iron tetranitride [P-1], (110) face, 3.6 Å film
functional: PBEsol+SOC
remark: doubtful: it includes the strain energy of another functional's geometry
surface energy: -0.10 J/m²

MgPbSe2 [C2/m], (100) surface, 16.2 Å film
functional: rVV10
remark: doubtful: it includes the strain energy of another functional's geometry
surface energy: 0.71 J/m²

SrCu3 [P63/mmc], (11-20) face, 10.4 Å film
functional: HSE
remark: doubtful: it includes the strain energy of another functional's geometry
surface energy: 0.89 J/m²

Fe4RhPd4 [I4/mmm], (110) face, 11.2 Å film
functional: BLYP
remark: doubtful: it includes the strain energy of another functional's geometry
surface energy: 1.57 J/m²

Au4Sn2Bi3 [C2/m], (010) face, 6.3 Å film
functional: PET-OMat-S (machine-learned potential)
surface energy: 0.44 J/m²

In5PAsSb3 [Imm2], (010) face, 4.5 Å film
functional: GGA-PBEsol
surface energy: 0.41 J/m²

Mg2RhAu [P4/mmm], (110) face, 9.1 Å film
functional: r2SCAN+D3(BJ)-ATM
surface energy: 1.48 J/m²

Mn3Ga4 [R-3m], (0001) face, 13.0 Å film
functional: HSE
remark: doubtful: it includes the strain energy of another functional's geometry
surface energy: 1.12 J/m²

YNiCuSi2 [I-4m2], (100) face, 9.8 Å film
functional: r2SCAN+rVV10
surface energy: 2.09 J/m²

Ti3CrRu4 [P4/mmm], (110) face, 4.3 Å film
functional: GGA-PBEsol
surface energy: 2.57 J/m²

MgPtIn [I4mm], (100) surface, 15.6 Å film
functional: MACE-MPA-0 (machine-learned potential)
surface energy: 1.02 J/m²

Ni3Sn4 [R-3m], (0001) face, 8.7 Å film
functional: SevenNet-0 (machine-learned potential)
surface energy: 0.47 J/m²

Sr3Ni3Ga4 [R3m], (11-20) face, 5.1 Å film
functional: PET-OMat-S (machine-learned potential)
surface energy: 0.85 J/m²

CoPdNi2 [I-4m2], (100) face, 8.9 Å film
functional: EAM (force field)
surface energy: 1.78 J/m²

La2Hf2O5Se2 [I4/mmm], (101) surface, 4.0 Å film
functional: HSE
surface energy: 0.80 J/m²

VCr2 [I4/mmm], (001) face, 8.6 Å film
functional: GGA-PBEsol
surface energy: 3.83 J/m²

YZnRhGe2 [I-4m2], (100) face, 8.0 Å film
functional: rMS-RPBEl
remark: doubtful: it includes the strain energy of another functional's geometry
surface energy: 1.31 J/m²

Y3Rh2PdIn3 [P-62m], (10-10) face, 19.4 Å film
functional: SCAN+rVV10
remark: doubtful: it includes the strain energy of another functional's geometry
surface energy: 1.54 J/m²

Rh2Si [Pnma], (100) face, 8.0 Å film
functional: r²SCAN
surface energy: 2.33 J/m²

UBiTe [P4/nmm], (001) surface, 8.9 Å film
functional: PET-OMat-S (machine-learned potential)
surface energy: 0.37 J/m²

SnGeSeTe [Cc], (010) surface, 4.2 Å film
functional: DFT-LDA
remark: doubtful: it includes the strain energy of another functional's geometry
surface energy: 0.37 J/m²

MgRhCoSi [F-43m], (110) face, 6.2 Å film
functional: GGA-PBEsol
surface energy: 1.65 J/m²

CaIr2O6 [P-31m], (11-20) surface, 10.5 Å film
functional: GGA-PBEsol
remark: doubtful
surface energy: 1.28 J/m²

Zr2TiN [P63/mmc], (11-20) face, 7.9 Å film
functional: r2SCAN+D3(BJ)-ATM+SOC
remark: doubtful: it includes the strain energy of another functional's geometry
surface energy: 2.22 J/m²

SrHgPb [P63mc], (11-20) surface, 10.0 Å film
functional: rev-vdW-DF2
remark: doubtful: it includes the strain energy of another functional's geometry
surface energy: 0.67 J/m²

Pd2Ni3 [R-3m], (10-11) surface, 6.8 Å film
functional: GGA-PBEsol
surface energy: 2.10 J/m²

Zr2Nb2C3 [R-3m], (11-20) face, 6.4 Å film
functional: MACE-MPA-0 (machine-learned potential)
surface energy: 2.43 J/m²

TiAuAl [P63/mmc], (11-20) surface, 8.8 Å film
functional: DFT-LDA
remark: doubtful: it includes the strain energy of another functional's geometry
surface energy: 1.95 J/m²

MgZr2Mo [P4/mmm], (110) face, 4.8 Å film
functional: DFT-LDA
remark: doubtful: it includes the strain energy of another functional's geometry
surface energy: 1.71 J/m²

Na6AsBi [P-6m2], (11-20) surface, 7.9 Å film
functional: PET-MAD-S 1.6 (machine-learned potential)
surface energy: 0.42 J/m²

Au3In2Bi2 [C2/m], (110) face, 12.2 Å film
functional: HSE
remark: doubtful: it includes the strain energy of another functional's geometry
surface energy: 0.35 J/m²

γ-CsPbI3 [Pnma], (001) surface, 8.8 Å film
functional: SevenNet-0 (machine-learned potential)
surface energy: 0.06 J/m²